Compound, Symmetry, Case, Theory, Remark, Result
wurtzite aluminum nitride, -, "O–Li complex (O_N–Li_Al), charge 0, spin 1/2, about Cs symmetry, nucleus: Al with 4 N at 1.87 to 1.91 Å, 1.89 Å from the atom with the most spin, mean of 2 alike", DD-PBE0 on HSE06 geometries, the isotropic part lacks core polarization, ²⁷Al Fermi contact coupling A_iso -26.4 MHz; b(²⁷Al) = (A∥ − A_iso)/2 0.98 MHz
sapphire (alumina), -, "Ge–C complex (Ge_Al–C_Al), charge 0", r2SCAN, such values missed their lab check, "mean O 1s BE shift vs. defect-free bulk in the initial-state approximation (3 atoms 1.9 Å from the defect centre, lower-valued of 2 groups at this distance) -0.38 eV; initial-state ΔEB(O 1s) w.r.t. perfect crystal (avg. of 3 atoms at r = 1.9 Å from defect center, higher-valued of 2 site types at this r) 1.21 eV; average change in oxygen 1s binding energy from its perfect-crystal value for 3 atoms 3.6 Å from the defect center (initial-state approximation) 0.26 eV; average change in oxygen 1s binding energy from its perfect-crystal value for 3 atoms 3.9 Å from the defect center (initial-state approximation) -0.10 eV; average change in oxygen 1s binding energy from its perfect-crystal value for 2 atoms 5.7 Å from the defect center (initial-state approximation) -0.33 eV"
amorphous indium zinc oxide with an atomic In:Zn ratio of 1:3, -, "O atom (bonded to 1 In and 3 Zn; 3.04 Å from the defect) at interstitial H (charge -1; as H on metal; nearest metals Zn at 1.6 Å, In at 1.9 Å, Zn at 2.4 Å, Zn at 3.1 Å and Zn at 3.4 Å)", LAK on r²SCAN geometries, such values missed their lab check; a learned potential made the glass; usually not the lowest form at this charge, ¹⁷O quadrupole coupling constant (C_Q) -3.49 MHz
cleavage of the Ge–O bond by H2O2 (O–O bond retained) in water for the Ge(OH)-OGeOH cluster model of GeO, -, "3 further explicit waters, etchant at 1 mol/L, associative path", ωB97M-V/C-PCM//B3LYP-D4, this method missed its lab check, "Gibbs free energy of the reactant complex relative to the separated reactants at 25 °C 33.4 kJ mol⁻¹; ΔG of the first intermediate (adduct) vs. separated reactants at 25 °C -4.2 kJ mol⁻¹; Gibbs free energy of TS2 (3 H transfers) relative to the separated reactants at 25 °C 33.8 kJ mol⁻¹; free energy of intermediate 2 (an adduct) with respect to the isolated reactants at 25 °C 10.6 kJ mol⁻¹; G_rel of the product complex (25 °C, reference: infinitely separated reactants) -1.5 kJ mol⁻¹"
"Pt(111), with a quarter layer of O in fcc hollows (2×2)", -, "O atom (in C2H3O; bonded to C, and to Pt of the surface) of reacted acetic acid (split into C2H3O (on O and Pt) and OH (on Pt)), coverage 0.94 per nm²", PBEsol ΔSCF on r²SCAN+rVV10 geometries, not checked against measurements; other products may be lower, "O 1s BE shift (after adding the work function of the surface without adsorbates, reference: O attached to C in AcOH vapor) -1.44 eV"
trimolybdenum silicide (Mo3Si), "Pm-3n, cubic", "bromine trapped by the molybdenum vacancy, Br next to 6 Mo and 3 Si, including the vacancy's formation, Br taken from Br2 gas, removed Mo referred to the pure element", r2SCAN, not checked against measurements, energy of solution ΔE_sol (ZPE not included) 5.05 eV; heat of solution with zero-point correction 5.07 eV
aqueous oxidation of the Si-Sb bond of Si(OH)3-SbH2 (a cluster model of antimony-doped silicon) by H2O2, -, "3 further explicit waters, etchant at 1 mol/L, multistep oxidation", LC-ωPBE-D3(BJ)/SMD//B3LYP-D4, "this method missed its lab check; in ωB97M-V/SMD it lies below a neighboring minimum, so is no barrier from that side", Gibbs free energy of the first transition state (Si-O bond formation and H transfer) relative to the separated reactants at 25 °C 68.5 kJ mol⁻¹
Cu(111) (clean surface), -, "Al atom (bonded to 4 Cl) of intact adsorbed Al2Cl6, coverage 1.14 per nm²", PBEsol ΔSCF on r²SCAN+rVV10 geometries, "its lab check passed, but had no case like this; partly dissociated, with a bond stretched by over 18%; its calibration, in a metal, may not carry over; at best metastable, as a reacted form is lower", "EB(Al 2p3/2) (EF = 0, calibrated to one experimental line) 75.02 eV"
glassy In2O3, -, "O atom (bonded to 4 In at 2.15 to 2.34 Å), defect-free, quenched sample 6", LAK on r²SCAN geometries, such values missed their lab check; a learned potential made the glass, ¹⁷O quadrupole coupling constant (C_Q) 3.27 MHz
shorted metal-ferroelectric-metal structure of Pca2_1 Hf0.5Zr0.5O2(001) with O-terminated IrO2(100) as top and bottom electrodes, -, "8 cation planes thick, ordered alloy, rutile IrO2 strained to fit the film, abrupt single-domain model, polarization counted from cubic fluorite, with 1/2 O removed and 1/2 F added for each outermost cation at its top interface", spin-polarized r²SCAN+rVV10 on geometries relaxed without spin, not checked against measurements; an electrode reconstructed, areal energy difference ΔE/A (polarised up minus polarised down) 0.33 J m⁻²
"thermal ALD of RuAl on Al/Ru-terminated RuAl(110) from Ru(acac)3, then Al(CH3CH(CH2)CH3)3", -, "doses: 10 Pa for 2 s then 100 Pa for 10 s, with 5 s purges, acac: acetylacetonate", a mean-field microkinetic model on optB88-vdW//rev-vdW-DF2 (worse than guessing on published processes), "this model missed its lab check; the precursor already loosens a ligand as it lands; the model has no sink for the precursor's carbon, so any that stays limits growth; no growth of RuAl, with solid Al2O3 favoured; that may be false, as this functional puts deposition too far uphill", net Al GPC at 100 °C 0.00 atoms/nm²; net Ru GPC at 100 °C 0.00 atoms/nm²
(11-21)[1-100] symmetric tilt grain boundary in hcp Ti, -, "pulled along its normal at 0 K with the lateral lattice held, 36-site bicrystal 5.1 Å across at its narrowest with boundaries 13 Å apart, 450 eV cutoff, strain counted from the clean bicrystal's length, tension positive", RPBE, a lower structure of the boundary may exist; the cell's two boundaries interact; not fully relaxed, σnn(ε = 33%) 11.2 GPa
"SiO2 (amorphous, surface OH: 4.1 nm⁻²)", -, "band of the Hf-N stretch of N bonded to two C and Hf (mixed with the rock of CH3 bonded to C; the higher in wavenumber of 2 such; one mode per cell) at the reacting site before the step O-H* + (O)2Hf(NEtMe)2* → (O)3Hf(NEtMe)* + HNEtMe (earlier: Hf(NEtMe)4 binds at O-H and loses NEtMe as HNEtMe, then the grafted group loses NEtMe as HNEtMe to another O-H), 1.5 nm² cell", rev-vdW-DF2, "one small patch, and a learned potential made the glass", average length of the stretching bonds 1.995 Å
amorphous gallium zinc oxide with an atomic Ga:Zn ratio of 2:1, -, "O atom (bonded to 2 Ga and 1 Zn; 3.15 Å from the defect) at an O vacancy holding one H (charge -1; as H on metal; the missing O was bonded to 3 Ga; nearest metals Ga at 1.5 Å, Ga at 1.7 Å, Ga at 2.1 Å, Zn at 3.6 Å and Ga at 3.6 Å)", LAK on r²SCAN geometries, such values missed their lab check; a learned potential made the glass; metals trap two of the electrons, ¹⁷O quadrupole coupling constant (C_Q) 5.03 MHz
Cl/Si(100)-(2×1) with Cl-Si-Si-Cl dimers, -, "etch step Cl(g) → Cl (on the site's own Si), with the surface's Ge-Si parted (the first reaction of Cl• near the Si-Si back bond of (*Ge)(*Si)SiCl2; once the site has reacted with 1 Cl2; Ge in place of one of the site's Si neighbours), 1.18 nm² cell", r²SCAN+rVV10, includes the strain of a crowded layer, length of the newly formed Si–Cl bond in the product 2.05 Å
isolated Ti adatom on Rh(110), -, -, PBEsol, "the same calculation in r2SCAN+rVV10 missed its lab check on metal adatoms; one such structure, met by chance", "adsorption energy from the isolated gas-phase atom, surface-incorporated or rearranged configuration -7.708 eV"
first transition state in the aqueous cleavage of the Si-Si bond of Si(OH)3-SiH2PH2 (a cluster model of phosphorus-doped silicon) by water, -, "3 further explicit waters, in pure water, associative path; at this point: Si-O forms", ωB97M-V/SMD//B3LYP-D4, -, Wiberg bond index of the Si–Si bond to the leaving group 0.88; IAO charge on the central Si atom 1.53 e; IAO atomic charge on the departing Si atom 0.29 e; Wiberg bond order (WBO) of the forming silicon–oxygen bond 0.22
the reaction Ir(acac)(CO)2* → Ir(acac)(CO)* + CO* on Ir(111) precovered with 15.5 Zn per nm², -, "1.61 nm² cell, acac: acetylacetonate", optB88-vdW//rev-vdW-DF2, the same calculation in rev-vdW-DF2 missed its lab check on clean surfaces' barriers, barrier height from the adsorbed reactant to the transition state 1.21 eV; saddle-point energy with respect to the gaseous reactant 0.12 eV
polar orthorhombic (Pca21) ZrO2 with Ba on 3.12% of the cation sites and Mo on 3.12% of the cation sites, -, "stress-free, one quasi-random Zr30BaMoO64 cell, single domain, axis 1 the long one and 3 along the polarization as counted from fluorite", r2SCAN, not checked against measurements, 33 component of the piezoelectric stress tensor e -2.28 C/m²; 31 component of the piezoelectric stress tensor e -3.61 C/m²; 32 component of the piezoelectric stress tensor e -2.21 C/m²; 15 component of the piezoelectric stress tensor e -0.48 C/m²; 24 component of the piezoelectric stress tensor e 0.74 C/m²
β-silicon nitride, -, "Ti–P complex (Ti_Si–P_Si), charge -2, spin 1/2, about C1 symmetry, nucleus: Ti with 4 N at 1.93 to 1.99 Å, part of the defect and with the most spin", PBEsol on HSE06 geometries, -, spin-up minus spin-down electron count in the atom's Voronoi cell 0.733 electrons
3C-SiC, F-43m, "Co on Si's site, 3C polytype, charge 0, spin 1/2, about Cs symmetry, nucleus: C with 3 Si at 1.85 to 1.86 Å and 1 Co at 1.94 Å, 1.94 Å from the atom with the most spin", PBEsol on HSE06 geometries, another electronic state than HSE06's, isotropic ¹³C hyperfine coupling constant 13.0 MHz; ¹³C anisotropic hyperfine parameter b (A∥ = a + 2b) 13.0 MHz; spin-up minus spin-down electron count in the atom's Voronoi cell 0.129 electrons
antiparallel bilayer of GaSe-type InS on ZrSe2 sliding from AbC AccA to AbC BaaB stacking, -, "sites lettered from the bottom, anions in capitals, strained to a common lattice", optB86b-vdW, not checked against measurements, lattice constant a 3.814 Å; change in electrostatic potential difference across the slab (vacuum above minus vacuum below) -58.4 mV; half the magnitude of the change in 2D out-of-plane polarization on switching 0.259 pC/m
NbBr5···CH3CH(CH3)OH reactant complex on the gas-phase protonolysis pathway to Nb(CH3CH(CH3)O)Br4 + HBr, -, singlet, PW6B95-D3(BJ)//ωB97X-D3(BJ), not checked against measurements, "H_rel (298 K, separated reactants as zero) -83.2 kJ mol⁻¹"
"thermal ALD of RhAl on Al/Rh-terminated RhAl(110) from Rh(C2H4)2Cp, then Al(CH3)3", -, "doses: 10 Pa for 2 s then 100 Pa for 10 s, with 5 s purges", a mean-field microkinetic model on optB88-vdW//rev-vdW-DF2 (worse than guessing on published processes), "this model missed its lab check; the model has no sink for the precursor's carbon, so any that stays limits growth; no growth of RhAl, with solid C favoured; that may be false, as this functional puts deposition too far uphill", net Al GPC at 300 °C 0.082 atoms/nm²; net Rh GPC at 300 °C 0.00 atoms/nm²; net Al GPC at 400 °C 0.0066 atoms/nm²; net Rh GPC at 400 °C 0.00 atoms/nm²